Calculated properties

[SevenNet-0+D3(BJ) (machine-learned potential)] Ba3CaLa2Nb2O12 (space group Pm) (remark: doubtful: the cell and its end members may not have kept one structure): formation energy referenced to the C2/m phases of Ba2LaNbO6 and Ca2LaNbO6 = 21.29 meV/atom